DFT results

interstitial O at the asymmetric 52.2° grain boundary (3 -4 0)/(2 -11 10) (Σ75) in fcc Ir, site ranked 120 of 132 from the most stable by a learned potential, 0.9 solute atoms per nm²
functional: r2SCAN + Landauer transport
remark: this method missed its lab check on pure metals' clean boundaries
specific resistance added to the clean boundary's: 0.057 fΩ m²
specific resistance: 0.644 fΩ m²
mean electron reflection probability (incident from the (3 -4 0) grain): 56.9 %
mean electron reflection probability (incident from the (2 -11 10) grain): 56.3 %
Landauer conductance per area: 0.8788 ×10¹⁵ S/m²